First-principles data

Q: What does HSE06 ΔSCF on r2SCAN+rVV10 geometries give for a surface Zn atom (bonded to O and 2 F, and to Cl of the adsorbate; 0.2 Å below the adsorbate-free surface's top heavy atom) beside intact adsorbed SiMe3Cl on wurtzite ZnO(10-10) bearing 11.9 F per nm² after fluorination (adsorbed at a surface density of 0.75 × 10¹⁴ per cm²) (remark: its lab check passed, but had no case like this; the surface is metastable, as it has a lower form; its calibration, in a metal, may not carry over; at best metastable, as a reacted form is lower; a bond of the surface opens)?
A: The EB(Zn 2p3/2) (adsorbate-free surface E_vac = 0, calibrated to one experimental line) is 1028.94 eV.